Within HSE06, La4AsTe3 (Cmmm) is found to have a density of states within about 0.4 eV of the Fermi level of 0.421 states/eV per atom.

Within r2SCAN-L, Sb substituting for In in InTe (Fm-3m) (3.7% Sb) (remark: doubtful: the k-mesh, or the interpolation on it, may be too coarse) is found to have a density of states within about 0.4 eV of the Fermi level of 0.495 states/eV per atom.

Within PBEsol, Ge-site Si in cubic V7Ge (Pm-3) (1 in 4) is found to have a density of states within about 0.4 eV of the Fermi level of 1.022 states/eV per atom.

Within r²SCAN, monoclinic HfNbCuSi2 (C2/m) is found to have a density of states within about 0.4 eV of the Fermi level of 0.256 states/eV per atom.

Within PBEsol, W substituting for Mo in TiTaMoRu (F-43m) (1 in 8) is found to have a density of states within about 0.4 eV of the Fermi level of 0.653 states/eV per atom.

Within PBEsol, neutral Ta on the W site in rhombohedral Ta3W (R-3m) (32-atom cell) is found to have a density of states within about 0.4 eV of the Fermi level of 1.060 states/eV per atom.

Within SOGGA, Se-site Cl (next to 2 Ta and 1 W) in triclinic TaWS3Se (P1) (1 in 4) is found to have a density of states within about 0.4 eV of the Fermi level of 0.370 states/eV per atom.

A neutral Cd vacancy defect in L10 PdCd (32-atom cell) was studied in r²SCAN, where its density of states within about 0.4 eV of the Fermi level equals 0.253 states/eV per atom.